Within binary-encounter-Bethe (BEB) theory on G0W0 levels//ωB97X-D3(BJ), gaseous AlH(OH) (name: hydrido(hydroxo)aluminium) (remark: not checked against measurements) is found to have an E(σ_max) for electron-impact ionization of 66 eV.

gaseous Sb(NMe2)2 (name: bis(dimethylamido)antimony) was studied in binary-encounter-Bethe (BEB) theory on G0W0 levels//ωB97X-D3(BJ) (remark: not checked against measurements), where its E(σ_max) for electron-impact ionization equals 68 eV.